formula, space group, system, theory, remark, isotropic ²⁹Si hyperfine coupling a [MHz], axial ²⁹Si hyperfine coupling b (A∥ = a + 2b) [MHz]
silicon-I, -, "substitutional Au neighboring O in an interstitial position (Au_Si–O_i), charge 0, spin 1/2, about Cs symmetry, nucleus: Si with 3 Si at 2.33 to 2.40 Å and 1 Au at 2.37 Å, 4.11 Å from the atom with the most spin", HSE06, the isotropic part lacks core polarization, 15.4, 0.52
beta-silicon nitride, P63/m, "Mg substitutional on Si (Mg_Si), charge 0, spin 1, about Cs symmetry, nucleus: Si with 4 N at 1.72 to 1.73 Å, 4.12 Å from the atom with the most spin, mean of 3 alike", DD-PBE0 on HSE06 geometries, the isotropic part lacks core polarization, 13.7, 0.15
low quartz (silica), -, "O interstitial (O_i), charge +1, spin 1/2, about C1 symmetry, nucleus: Si with 4 O at 1.60 to 1.63 Å, 4.03 Å from the atom with the most spin", DD-PBE0 on HSE06 geometries, the isotropic part lacks core polarization, 0.77, -0.20
Si2N2O (disilicon dinitride oxide), Cmc21, "Fe substitutional on Si (Fe_Si), charge -1, spin 5/2, about C1 symmetry, nucleus: Si with 1 O at 1.63 Å and 3 N at 1.67 to 1.74 Å, 2.98 Å from the atom with the most spin, mean of 2 alike", DD-PBE0 on HSE06 geometries, the isotropic part lacks core polarization, -2.79, -0.57